Calculated properties

GLLB-SC gives 3R-AgInO2 (+2.4% (0001) biaxial strain) a mean electron mass of 0.34 m_e.